hydroxylated (101) face of α-cristobalite SiO2 with 4.9 OH nm⁻² present as single silanols, band of the symmetric Mo-Cl stretch of Cl bonded to Mo (one mode per cell) at the reacting site before the step O-MoCl4* + BEt3 → O-MoEtCl3* + BEt2Cl (earlier: MoCl5 binds at O-H and loses Cl as HCl), simulation cell of 1.6 nm² by rev-vdW-DF2 (remark: such values missed their lab check in r2SCAN+rVV10; less sure, as it couples to atoms that were held) → harmonic wavenumber 391 cm-1